Computed values

Calculations on the 14 non-hydroxyl O atoms (those within 4 Å of the defect) at interstitial H (charge -1; as a hydroxyl; nearest metals Ga at 2.3 Å, Ga at 2.6 Å, Ga at 2.7 Å, Zn at 3.0 Å and Ga at 3.2 Å) in amorphous Ga-Zn mixed oxide with a molar Ga-to-Zn ratio of 5:1 with r²SCAN (remark: not checked against measurements; a learned potential made the glass; metals trap two of the electrons; includes a lasting rearrangement of the glass; without the cell's charged background, about 0.2 eV higher per unit of positive charge) yield a mean initial-state ΔEB(O 1s) relative to the same atoms with no defect of -0.10 eV.
Calculations on a complex of substitutional sulfur on the phosphorus site and a hydrogen interstitial in zinc blende InP in F-43m (charge 0, atom: P with 4 In at 2.53 to 2.57 Å, 3.1 Å from the defect) with r²SCAN ΔSCF (remark: such values missed their lab check, which had only other elements; one k-point can split like atoms by about 0.3 eV) yield a ΔBE(P 2p) vs. defect-free bulk of -0.14 eV, an initial-state contribution to the P 2p core-level shift relative to the perfect crystal of -0.14 eV and a final-state contribution to the P 2p core-level shift relative to the perfect crystal of 0.00 eV.
With LAK on r²SCAN geometries, we obtain for an O atom (bonded to 2 Ga and 1 Zn; 2.86 Å from the defect) at an O vacancy (charge +2; the missing O was bonded to 2 Ga and 2 Zn; nearest metals Ga at 2.0 Å, Zn at 2.4 Å, Ga at 2.8 Å, Zn at 2.9 Å and Zn at 3.3 Å) in amorphous In-Ga-Zn oxide (In:Ga:Zn = 1:4:1) (remark: such values missed their lab check; a learned potential made the glass) a ¹⁷O C_Q of 5.66 MHz.
With ωB97M-V/SMD//B3LYP-D4, we obtain for the second intermediate in the aqueous oxidation of the Si-Si bond of Si(OH)3-SiH2PH2 (a cluster model of phosphorus-doped silicon) by H2O2 (3 further explicit waters, etchant at 1 mol/L, multistep oxidation; at this point: adduct) a WBI(Si–Si_leaving) of 0.86, a central Si atomic charge (IAO) of 1.49 e and an IAO partial charge of the leaving silicon atom of 0.30 e.
With r²SCAN with semicore states, we obtain for a Ga atom (bonded to 5 O at 1.83 to 2.22 Å) in amorphous InGaZnO_x (In/Ga/Zn molar ratio 1/2/1) (pristine, quenched model 8) (remark: such values missed their lab check; a learned potential made the glass) a NQCC C_Q for Ga-71 of -21.9 MHz.
Calculations on the band of the wag of NH2 bonded to Hf and Si (mixed with the skeletal bend at Si bonded to four N; the lower in wavenumber of 2 such; one mode per cell) at the reacting site after the step N-HfCl(NH2)2* + NH3 → N-Hf(NH2)3* + HCl (earlier: HfCl4 binds at N-H and loses Cl as HCl, then NH3 replaces the grafted group's Cl with NH2, releasing HCl (twice)) on β-phase Si3N4 (0001) surface with areal densities of 6.0 NH2/nm² and 6.0 NH/nm² (cell area 1.5 nm²) with PBEsol (remark: such values missed their lab check in r2SCAN+rVV10; the product may have lower forms; less sure, as it couples to atoms that were held) yield a ν̃_harm of 757 cm⁻¹.
Calculations on a Ga atom (bonded to 4 O; 2.94 Å from the defect) at an O vacancy holding one H (charge -1; as H on metal; the missing O was bonded to 1 In, 1 Ga and 1 Zn; nearest metals Zn at 1.7 Å, In at 1.9 Å, Ga at 2.3 Å, Ga at 2.6 Å and Ga at 3.1 Å) in am-InGaZnO4 with r²SCAN (remark: such values missed their lab check; a learned potential made the glass; it may ionize in a larger cell; metals trap two of the electrons, and in HSE06 such forms are almost never as stable as charge +1) yield a NQCC C_Q for Ga-71 of -13.4 MHz and a η (EFG) of 0.76.
Calculations on interstitial Ir in zinc-blende GaAs in F-43m (charge +2, spin 1/2, about Cs symmetry, nucleus: As with 1 Ir at 2.42 Å and 3 Ga at 2.47 to 2.51 Å, 2.42 Å from the atom with the most spin, mean of 2 alike) with r²SCAN on HSE06 geometries yield an eQV_zz/h at the ⁷⁵As nucleus of 55.9 MHz and a local spin population from Voronoi analysis of 0.044 electrons.
Calculations on the gas-phase oxidative addition Cu(hfac) + CH3CH2I → Cu(C2H5)(hfac)I (hfac: hexafluoroacetylacetonate) with transition-state theory with Eckart tunneling on ωB97M-V//ωB97X-D3(BJ) (remark: this method missed its lab check on rates; overstated, as the saddle lies below the reactants; may be far slower at low pressure; backside and radical paths weren't searched) yield a log10 k_HPL at 100 °C (k in cm³/molecule/s) of -11.4, a log10 k_HPL at 200 °C (k in cm³/molecule/s) of -12.2, a log10 k_HPL at 300 °C (k in cm³/molecule/s) of -12.7 and a log10 k_HPL at 400 °C (k in cm³/molecule/s) of -13.1.
Calculations on the transition state of the gas-phase oxidative addition RhCp(CO) + H2S → RhHCp(SH)(CO) (on the singlet surface) with ωB97X-D3(BJ) yield a S-H distance (breaking bond) of 1.39 angstrom, a Mayer bond order of the breaking S–H bond of 0.83, a r(Rh–S) for the bond being formed of 2.42 angstrom, a Mayer bond order of the incipient Rh···S bond of 0.55, a r(Rh–H) for the bond being formed of 2.07 angstrom and a Mayer bond order of the incipient Rh···H bond of 0.13.
Calculations on gaseous ZnMe2(SMe2) (name: (dimethyl sulfide)dimethylzinc) with G0W0@ωB97X-D3(BJ)//ωB97X-D3(BJ) (remark: not checked against measurements) yield a binding energy of the occupied level numbered 8 from the HOMO, degenerate sets counted once of 14.9 eV, a binding energy of the occupied level numbered 9 from the HOMO, degenerate sets counted once of 15.2 eV, a binding energy of the occupied level numbered 10 from the HOMO, degenerate sets counted once of 15.6 eV, a binding energy of the occupied level numbered 11 from the HOMO, degenerate sets counted once of 15.6 eV, a binding energy of the occupied level numbered 12 from the HOMO, degenerate sets counted once of 15.7 eV and a binding energy of the occupied level numbered 13 from the HOMO, degenerate sets counted once of 15.8 eV.
Calculations on an O atom (bonded to 2 Ga and 1 Zn; 2.99 Å from the defect) at an O vacancy (charge +2; the missing O was bonded to 2 Ga and 1 Zn; nearest metals Zn at 2.3 Å, Ga at 2.9 Å, Ga at 2.9 Å, Zn at 3.0 Å and Zn at 3.2 Å) in amorphous Ga-Zn mixed oxide with a molar Ga-to-Zn ratio of 1:5 with LAK on r²SCAN geometries (remark: such values missed their lab check; a learned potential made the glass; includes a lasting rearrangement of the glass) yield a ¹⁷O C_Q of 4.61 MHz.
Calculations on the ligand transfer O* + CF4 → O-CF3* + F*, which hands F to a top Si atom (originally bonded to 4 O) on amorphous SiO2 bearing 1.4 free OH groups per nm² (1.45 nm² surface cell) with HSE06-D3(BJ)//r²SCAN+rVV10 (remark: not checked against measurements; one patch of a glass that a learned potential made; the site is in a strained three-membered ring; the surface is metastable, as it has a lower form) yield an adsorption energy before reaction (negative if bound) of -0.21 eV, a ΔE_rxn (separated reactants → product) of -0.93 eV and a reaction energy relative to the separated reactants, at the most favorable site found of -1.97 eV.
Calculations on vacancy-mediated tantalum diffusion in ScAl in Pm-3m (occupying the Sc lattice site, associated with a missing Sc atom) with RPBE on r²SCAN geometries (remark: not checked against measurements; activation energies built on it missed their lab check) yield a migration barrier in all three dimensions of 1.64 eV and a highest transition-state energy among the impurity hops, referenced to the ground-state impurity–vacancy complex of 1.64 eV.
Calculations on hydrolytic Si–N scission by the acid H3O⁺(aq) in a Si(NH2)3-NH2 cluster representing silicon nitride (with 6 extra explicit water molecules and 1 M etchant, via an associative route) with PBE0-D3(BJ)/SMD//B3LYP-D4 (remark: this method missed its lab check; the change with temperature is unreliable; ωB97M-V's Si-N barriers are far below those from measured etch rates) yield a log₁₀(k_TST/s⁻¹) per bond (80 °C, [etchant] = 1 M) of 7.2 and a log₁₀(k_TST/s⁻¹) per bond (160 °C, [etchant] = 1 M) of 8.7.
With r²SCAN, we obtain for zinc blende ZnO with Se on 8.33% of the anion sites (stress-free, Zn48O44Se4 cell) (remark: not checked against measurements) an energy relative to the wurtzite-type (B4) structure of 21.1 meV per formula unit.
With PBEsol, we obtain for layered hexagonal (held flat) AlN with Mg on 16.7% of the cation sites and Si on 16.7% of the cation sites (clamped to the wurtzite phase's (0001) plane at +3% biaxial strain, one quasi-random Al32Mg8Si8N48 cell) (remark: not checked against measurements) a relative energy with respect to the wurtzite film of 203.1 meV per formula unit.
Calculations on the etch step *Y + *OH + HF(g) + H2O(g) → *Y-F + H2O(g) + H2O(g) (HF turning OH into H2O, with H2O as the proton's relay) on hydroxylated bixbyite Y2O3(111), with 3.1 bridging OH per nm² (1.94 nm² surface cell) with transition-state theory on rev-vdW-DF2//r²SCAN+rVV10 (remark: not checked against measurements; a lower path may exist; the products lie above the transition state) yield a log10 of the kinetic constant in s⁻¹ for the adsorbed molecule passing over the barrier at 25 °C of 5.6, a log10 of the kinetic constant in s⁻¹ for the adsorbed molecule passing over the barrier at 250 °C of 8.6 and a log10 of the kinetic constant in s⁻¹ for the adsorbed molecule passing over the barrier at 600 °C of 10.2.
Calculations on the reaction O-H* + (O)2AlMe* → (O)3Al* + CH4 (later ligand exchange; following O-H* + AlMe3 → O-AlMe2* + CH4 and then O-H* + O-AlMe2* → (O)2AlMe* + CH4; the grafted Al is bonded to two O and one OH of the surface) on OH-terminated α-Al2O3(0001) with a bridging-OH coverage of 15.3 per nm² (1.37 nm² surface cell) with ωB97M-V//r²SCAN+rVV10 (remark: r2SCAN+rVV10 missed its lab check on barriers) yield an activation barrier of 1.23 eV and a backward barrier from the adsorbed products of 1.28 eV.
Calculations on solid Eu(C4H14NSi2)3(thf)2 (C4H14NSi2 has SMILES C[SiH](C)[N-][SiH](C)C) (crystalline molecular solid, P21/c symmetry, primitive-cell Z = 4) with r²SCAN+rVV10//rev-vdW-DF2 (remark: the same calculation in rev-vdW-DF2 missed its lab check on differences between like compounds) yield a static sublimation energy without vibrational contributions of 170.8 kJ/mol and an estimated sublimation enthalpy ΔH_sub at 298 K (static ΔE_sub − 2RT) of 165.8 kJ/mol.
With binary-encounter-Bethe (BEB) theory on G0W0 levels//ωB97X-D3(BJ), we obtain for gaseous InFI (name: fluoroiodoindium) (remark: not checked against measurements) a total electron ionization cross section at 70 eV of 10.6 Å², a total electron ionization cross section at 100 eV of 10.2 Å², a total electron ionization cross section at 200 eV of 8.26 Å², a total electron ionization cross section at 500 eV of 5.02 Å² and a total electron ionization cross section at 1000 eV of 3.10 Å².
Calculations on an Sb atom dissolved interstitially in amorphous Ta50N32O18 (initially placed in the largest voids and relaxed, averaged over sites) with PBEsol on r²SCAN geometries (remark: the same calculation in r2SCAN missed its lab check; a learned potential made the glass; the glass settled further at some sites; single hops understate the barrier to diffusion) yield an energy barrier of the most facile single hop of 2.16 eV and an E_sol at the saddle point of the easiest hop, referenced to bulk Sb of 3.02 eV.
Calculations on Mo(NH2)2Cl3 + NH3 → Mo(NH2)3Cl2 + HCl (gas-phase protonolysis) with ωB97X-D3(BJ) yield an activation entropy at 298 K and 1 bar relative to the separated reactants on the doublet surface of -150.9 J/(mol K) and a ZPE(TS) − ΣZPE(isolated reactants) for the doublet path of -6.2 kJ/mol.
With PBEsol ΔSCF on r²SCAN+rVV10 geometries, we obtain for a C atom (bonded to 2 H, C and Zn) of intact adsorbed ZnEt2 on F-terminated amorphous HfO2 (6.7 F nm⁻²) (coverage 0.84 × 10¹⁴ cm⁻²) (remark: its lab check passed, but had no case like this; one small patch, and a learned potential made the glass; the surface is metastable, as it has a lower form; a bond of the surface opens) a BE(C 1s) relative to E_vac of the surface prior to adsorption (single-line experimental calibration) of 289.31 eV.
Calculations on a top Cu atom (originally bonded to 4 Cl) carrying 1 OiPr (the surface has 1 Cl fewer) on CuCl2(001) facet (1.67 nm² surface cell) with r²SCAN+rVV10 (remark: a lower magnetic state may exist) yield a Bader charge on Cu of 1.06 e, a total Bader charge of the ligands of -0.49 e, a Δz of the Cu atom (positive outward) of 0.24 angstrom, a shortest bond distance from the Cu atom to the surface of 2.28 angstrom and a number of bonds still linking the Cu atom to the surface of 3.
With r²SCAN+rVV10, we obtain for Zn/Hf co-substituted wurtzite AlN with cation-site fractions of 8.33% Zn and 8.33% Hf ((0001)-oriented film at +2% epitaxial strain, biaxial, one Al40Zn4Hf4N48 special quasirandom structure, uniform switching through the hexagonal layered (h-BN-type) phase) (remark: this method missed its lab check; real films switch at far lower fields) an Ec,int from the path's maximum slope, forward direction of 22.9 MV/cm and an intrinsic coercive field from the maximum slope of the switching path, backward of 23.1 MV/cm.
Calculations on the aqueous complexation of [Hg(C3H4N2)(H2O)5]²⁺ by C3H4N2 yielding [Hg(C3H4N2)2(H2O)2]²⁺ + 3 H2O (ligand, in any protonation state: pyrazole) with DLPNO-CCSD(T)/CBS//B3LYP-D4 plus ωB97M-V/SMD solvation with no outer waters (remark: the same calculation in ωB97M-V/SMD missed its lab check; the method's mean absolute error on like measurements is 9.5 log units) yield a common logarithm of the equilibrium binding constant at 25 °C of 11.4.
Calculations on a C atom (in C11H25HfN3; bonded to 3 H and N; C-N 1.45 Å; one of 5 alike) of reacted HfCp(NMe2)3 (turned into C11H25HfN3 (with H2 from the slab, on O)) on OH-covered β-Ga2O3(010) (terminal hydroxyl density 5.8 nm⁻², bridging hydroxyl density 5.8 nm⁻²) (coverage 0.73 × 10¹⁴ cm⁻²) with r²SCAN on r²SCAN+rVV10 geometries (remark: other products may be lower) yield a net Bader charge of the carbon atom in the ground state of 0.31 e, a Bader charge of C with the core hole (hole charge included) of -0.78 e, a core-hole-induced increase in the adsorbate's Bader electron count (overestimates CT) of 0.12 and a peak-to-peak variation of the initial-state carbon 1s shift among like atoms of 0.33 eV.
With rev-vdW-DF2, we obtain for solid Ta(C8H16N2)(C5Me5)(NHtBu) (C8H16N2 has SMILES C=C([N-]C(C)C)[N-]C(C)C) (crystalline molecular solid, P21/c symmetry, primitive-cell Z = 4) a volumetric mass density of 1.523 g/cm3 and a cell edge length parallel to the unique axis of 13.807 angstrom.
Calculations on the MoO2Cl2/H2 thermal ALD process for Mo on Mo(111) (doses: 10 Pa for 2 s then 100 Pa for 10 s, with 5 s purges) with a mean-field microkinetic model on rev-vdW-DF2 (worse than guessing on published processes) (remark: this model missed its lab check; a real surface may go on oxidising; self-limited growth) yield a net Mo atom uptake per ALD cycle at 400 °C of 0.23 atoms/nm².
Calculations on the reaction Zn(iPr-amd)(C2H5)* → Zn(iPr-amd)* + C2H5* on Cu(111) (iPr-amd: N,N'-diisopropylacetamidinate) with rev-vdW-DF2 (remark: this method missed its lab check) yield an activation energy from the adsorbed reactant of 0.67 eV and a transition-state energy referenced to the vapour-phase reactant of -0.81 eV.
Calculations on lone scandium atom on a free-standing one-layer 1H-MoTe2 membrane with one missing Te atom in the top face (at its adsorption site for approach from above) with r²SCAN+rVV10 yield a q_Bader(Sc) of 1.36 e, a Hirshfeld magnetic moment of Sc of 0.21 Bohr magnetons, a spin moment of the whole cell (N↑ − N↓) of 1 Bohr magnetons, a shortest scandium–molybdenum distance of 2.74 angstrom and a shortest scandium–tellurium distance of 3.21 angstrom.